| formula | case | theory | remark | result |
|---|---|---|---|---|
| amorphous phase of In-Ga-Zn-O with 5:1:6 cation stoichiometry | O atom (bonded to 3 In and 1 Zn; 2.51 Å from the defect) at an O vacancy (charge +2; the missing O was bonded to 3 In; nearest metals In at 2.1 Å, In at 2.3 Å, In at 2.4 Å, In at 3.0 Å and In at 3.2 Å) | DFT (r2SCAN) | such values missed their lab check; a learned potential made the glass | electric quadrupole coupling constant C_Q of the O-17 nucleus 2.06 MHz; electric-field-gradient (EFG) asymmetry η 0.87 |
| amorphous gallium-zinc oxide (5:1 Ga:Zn) | O atom (bonded to 2 Ga and 1 Zn; 3.19 Å from the defect) at interstitial H (charge -1; as H on metal; nearest metals Ga at 1.7 Å, Ga at 1.8 Å, Ga at 2.8 Å, Ga at 3.0 Å and Ga at 3.6 Å) | DFT (r2SCAN) | such values missed their lab check; a learned potential made the glass; usually not the lowest form at this charge; includes a lasting rearrangement of the glass | electric quadrupole coupling constant C_Q of the O-17 nucleus 5.12 MHz; electric-field-gradient (EFG) asymmetry η 0.46 |
| amorphous indium-gallium oxide (1:5 In:Ga) | O atom (bonded to 1 In and 2 Ga; 2.67 Å from the defect) (the higher in coupling of 2 such) at interstitial H (charge +1; as a hydroxyl; nearest metals Ga at 2.4 Å, Ga at 2.5 Å, In at 2.5 Å, Ga at 2.7 Å and Ga at 3.3 Å) | LAK on r2SCAN geometries | such values missed their lab check; a learned potential made the glass | electric quadrupole coupling constant C_Q of the O-17 nucleus 6.21 MHz |
| Ga₂O₃ (amorphous) | O atom (bonded to 3 Ga; 3.37 Å from the defect) at an O vacancy (charge 0; the missing O was bonded to 3 Ga; nearest metals Ga at 1.4 Å, Ga at 1.7 Å, Ga at 2.3 Å, Ga at 3.3 Å and Ga at 3.4 Å) | DFT (r2SCAN) | such values missed their lab check; a learned potential made the glass; includes a lasting rearrangement of the glass | electric quadrupole coupling constant C_Q of the O-17 nucleus 5.63 MHz; electric-field-gradient (EFG) asymmetry η 0.14 |
| In₂O₃ (amorphous) | O atom (bonded to 4 In; 2.87 Å from the defect) at an O vacancy (charge +2; the missing O was bonded to 4 In; nearest metals In at 2.2 Å, In at 2.6 Å, In at 2.7 Å, In at 2.8 Å and In at 3.6 Å) | DFT (r2SCAN) | such values missed their lab check; a learned potential made the glass; includes a lasting rearrangement of the glass; the sign means little, as η is near 1 | electric quadrupole coupling constant C_Q of the O-17 nucleus 1.13 MHz; electric-field-gradient (EFG) asymmetry η 0.97 |
| amorphous phase of In-Ga-Zn-O with 2:3:1 cation stoichiometry | O atom (bonded to 2 Ga and 1 Zn; 3.00 Å from the defect) at an O vacancy (charge 0; the missing O was bonded to 2 In, 1 Ga and 1 Zn; nearest metals Zn at 1.4 Å, In at 1.8 Å, In at 2.3 Å, Ga at 2.7 Å and Ga at 3.8 Å) | LAK on r2SCAN geometries | such values missed their lab check; a learned potential made the glass | electric quadrupole coupling constant C_Q of the O-17 nucleus 6.16 MHz |
| amorphous phase of In-Ga-Zn-O with 4:1:1 cation stoichiometry | O atom (bonded to 3 In; 3.71 Å from the defect) at interstitial H (charge +1; as a hydroxyl; nearest metals Zn at 2.4 Å, Ga at 2.5 Å, In at 2.6 Å, In at 2.8 Å and In at 2.9 Å) | LAK on r2SCAN geometries | such values missed their lab check; a learned potential made the glass | electric quadrupole coupling constant C_Q of the O-17 nucleus 4.73 MHz |
| amorphous In-Ga-Zn oxide (In:Ga:Zn = 5:1:3) | O atom (bonded to 1 In and 3 Zn; 3.88 Å from the defect) at interstitial H (charge -1; as a hydroxyl; nearest metals In at 2.3 Å, Zn at 2.5 Å, In at 2.5 Å, In at 2.7 Å and Zn at 3.0 Å) | LAK on r2SCAN geometries | such values missed their lab check; a learned potential made the glass; metals trap two of the electrons, and in HSE06 such forms are almost never as stable as charge +1; includes a lasting rearrangement of the glass | electric quadrupole coupling constant C_Q of the O-17 nucleus 3.30 MHz |
| amorphous indium-gallium oxide (2:1 In:Ga) | O atom (bonded to 3 In and 1 Ga; 3.21 Å from the defect) at interstitial H (charge +1; as a hydroxyl; nearest metals Ga at 2.4 Å, In at 2.6 Å, Ga at 2.7 Å, In at 2.7 Å and Ga at 2.8 Å) | DFT (r2SCAN) | such values missed their lab check; a learned potential made the glass; the sign means little, as η is near 1 | electric quadrupole coupling constant C_Q of the O-17 nucleus -1.67 MHz; electric-field-gradient (EFG) asymmetry η 0.94 |
| amorphous phase of In-Ga-Zn-O with 1:3:6 cation stoichiometry | O atom (bonded to 1 Ga and 2 Zn; to 1 Ga and 3 Zn without the defect; 1.76 Å from the defect) at interstitial H (charge +1; as a hydroxyl; nearest metals Zn at 2.2 Å, Zn at 2.4 Å, Ga at 2.4 Å, In at 2.7 Å and Zn at 2.8 Å) | DFT (r2SCAN) | such values missed their lab check; a learned potential made the glass | electric quadrupole coupling constant C_Q of the O-17 nucleus 3.22 MHz; electric-field-gradient (EFG) asymmetry η 0.63 |
| amorphous indium-zinc oxide (5:1 In:Zn) | O atom (bonded to 3 In and 1 Zn; 2.65 Å from the defect) at interstitial H (charge -1; as a hydroxyl; nearest metals Zn at 2.5 Å, In at 2.6 Å, In at 2.9 Å, In at 2.9 Å and In at 3.0 Å) | DFT (r2SCAN) | such values missed their lab check; a learned potential made the glass; it may ionize in a larger cell; metals trap two of the electrons, and in HSE06 such forms are almost never as stable as charge +1 | electric quadrupole coupling constant C_Q of the O-17 nucleus 2.92 MHz; electric-field-gradient (EFG) asymmetry η 0.54 |
| amorphous phase of In-Ga-Zn-O with 1:1:4 cation stoichiometry | O atom (neighbours Zn at 1.97 Å (which has 3 O), Zn at 1.99 Å (4 O), In at 2.12 Å (6 O), Zn at 2.15 Å (4 O); H at 2.24 Å; 2.04 Å from the defect) at an O vacancy with one H 4.2 Å away (charge -1; as H on metal; the missing O was bonded to 4 Zn; the metals nearest to the vacant site are Zn at 1.5 Å, Zn at 1.7 Å, In at 2.1 Å, Zn at 2.7 Å and Zn at 3.3 Å) | DFT (r2SCAN) | such values missed their lab check; a learned potential made the glass; it may ionize in a larger cell; metals trap two of the electrons, and in HSE06 such forms are almost never as stable as charge +1 | electric quadrupole coupling constant C_Q of the O-17 nucleus 1.97 MHz; electric-field-gradient (EFG) asymmetry η 0.57 |
| amorphous gallium-zinc oxide (2:1 Ga:Zn) | O atom (bonded to 2 Ga and 1 Zn at 1.84 to 1.97 Å) (the lower in coupling of 2 such), no defects, quench #6 | LAK on r2SCAN geometries | such values missed their lab check; a learned potential made the glass | electric quadrupole coupling constant C_Q of the O-17 nucleus 4.79 MHz |
| amorphous In-Ga-Zn oxide (In:Ga:Zn = 1:4:1) | O atom (bonded to 3 Ga; 2.96 Å from the defect) at an O vacancy (charge +2; the missing O was bonded to 2 Ga and 2 Zn; nearest metals Ga at 2.0 Å, Zn at 2.4 Å, Ga at 2.8 Å, Zn at 2.9 Å and Zn at 3.3 Å) | DFT (r2SCAN) | such values missed their lab check; a learned potential made the glass | electric quadrupole coupling constant C_Q of the O-17 nucleus 5.20 MHz; electric-field-gradient (EFG) asymmetry η 0.45 |
| amorphous gallium-zinc oxide (1:2 Ga:Zn) | O atom (bonded to 2 Ga and 1 Zn; 3.38 Å from the defect) at an O vacancy holding two H (charge +2; as one H on metal and a hydroxyl; the missing O was bonded to 1 Ga and 3 Zn; nearest metals Zn at 1.7 Å, Zn at 2.0 Å, Zn at 2.9 Å, Ga at 3.0 Å and Zn at 3.1 Å) | DFT (r2SCAN) | such values missed their lab check; a learned potential made the glass; includes a lasting rearrangement of the glass; the sign means little, as η is near 1 | electric quadrupole coupling constant C_Q of the O-17 nucleus 4.67 MHz; electric-field-gradient (EFG) asymmetry η 0.91 |
| amorphous phase of In-Ga-Zn-O with 10:1:1 cation stoichiometry | O atom (bonded to 4 In at 2.09 to 2.21 Å), no defects, quench #6 | r2SCAN with semicore states | such values missed their lab check; a learned potential made the glass | electric quadrupole coupling constant C_Q of the O-17 nucleus 2.07 MHz |